Simulation summary

compound  space group  theory  remark  result
LaCdSbO  P4/nmm, tetragonal  r2SCAN  -  atomic volume 23 Å³/atom
CsAuCl3  P-421c  r2SCAN+rVV10  -  crystallographic density Dx 4.24 g/cm3; decomposition energy ΔEd (compound minus competing phases) 71 meV/atom; cohesive energy 2.95 eV per atom
AlTiSe3  Pnma  r2SCAN  the magnetic order is undecided  magnetic moment 0.0 μB per atom
Be₃Sc₂O₃(BO₃)₂  R3, rhombohedral  r2SCAN  -  bulk elastic modulus 160 GPa